First-principles data

Formula  Symmetry  System  Functional  Result
CoNi6Ga intermetallic  P4/mmm  (201) slab  r2SCAN meta-GGA  surface energy σ 1.97 J m-2
CaMoFe intermetallic  Cmcm  -  r2SCAN meta-GGA  largest atomic magnetic moment 3.02 Bohr magnetons; magnetisation μ0M 0.00 T; magnitude of the spin polarisation of the Fermi-level density of states 0.00 %; energy of the lowest non-ferromagnetic order relative to the ferromagnetic state -9 meV per magnetic atom